Computed values

Q: What does PBEsol give for orthorhombic Pb<sub>2</sub>Ge<sub>2</sub>SSe<sub>3</sub> (Cmmm)?
A: The formation energy is -0.3 eV per atom.

Q: What does PBEsol give for monoclinic Ge<sub>2</sub>Bi<sub>2</sub>Te<sub>5</sub> (Cm) (remark: doubtful: the gap is so narrow that the bands may be crossed or inverted)?
A: The calculated lowest direct bandgap is 0.330 eV.

Task: estimate the PET-OMat-S (machine-learned potential) result for orthorhombic CoNi<sub>5</sub> (Cmmm).
Answer: bulk modulus B 197 GPa

Q: What does PBEsol give for orthorhombic V<sub>6</sub>Cr<sub>5</sub>Ga (Immm)?
A: The density of states within about 0.4 eV of the Fermi energy is 0.879 states/eV per atom, the polycrystalline shear modulus in the Voigt-Reuss-Hill approximation is 72.10 GPa, the Young's modulus (Voigt–Reuss–Hill average) is 195.5 GPa, the isotropic Poisson ratio (VRH) is 0.356, the polycrystalline longitudinal sound velocity is 6.676 km s⁻¹ and the isotropic aggregate V<sub>S</sub> is 3.160 km s⁻¹.

Task: estimate the PBEsol result for tetragonal CaAl<sub>2</sub>S<sub>4</sub> (I4/m).
Answer: bulk modulus B 24 GPa

Q: What does MS-B86bl give for tetragonal HfZrTaO<sub>6</sub> (I4mm) (remark: doubtful: it includes the strain energy of another functional's geometry)?
A: The formation energy is -2.9 eV per atom.

Task: estimate the LDA result for monoclinic Zn<sub>2</sub>GaAl (C2/m) (-2.4% biaxial strain in the (001) plane) (remark: doubtful: the k-mesh, or the interpolation on it, may be too coarse).
Answer: density of states within about 0.2 eV of the Fermi energy 0.277 states/eV per atom and average Fermi velocity 14.01 10⁵ m/s

Task: estimate the HSE06@PBE result for a sheet of InSe.
Answer: electron affinity 4.2 eV